We ran rev-vdW-DF2 on the In_W defect 3.1 Å below the W(100) surface and found that its h_In above the clean-surface top atomic plane is -3.07 Å, its displacement Δr of In from its nominal lattice site is 0.01 Å, its In–W nearest-neighbour distance is 2.78 Å, its Bader charge of the indium atom is 0.12 e and its maximum atomic displacement d_max in the host is 0.09 Å.